Compound  Case  Functional  Remark  Result
Se$_{0.69}$Ge$_{0.17}$Sn$_{0.14}$ glass  -  r²SCAN+rVV10  a learned potential made the glass  average BEC of Ge 2.47 e; average BEC of Se -1.18 e; average BEC of Sn 2.82 e
O-W glass (25 at.% W, balance O)  $\mathrm{Ag_{i}}$ center  HSE06 hybrid DFT  this method missed its lab check; a learned potential made the glass; often inside a band  1σ site-to-site variation in the vertical trap level above E$_{V}$, charge state change +1 to +2 0.20 eV
Te$_{0.46}$Se$_{0.3}$Sb$_{0.24}$ glass  -  r²SCAN+rVV10  a learned potential made the glass  mass density 5.530 g/cm^3; Young's modulus 19.606 GPa; CN_avg 2.467; average distance between bonded atoms 2.755 Å; formation energy per atom -0.029 eV/atom
Ni$_{0.67}$Ca$_{0.16}$P$_{0.12}$W$_{0.05}$ glass  -  r2SCAN meta-GGA  a learned potential made the glass; not converged  absolute Seebeck coefficient at 300 K 0.1 μV/K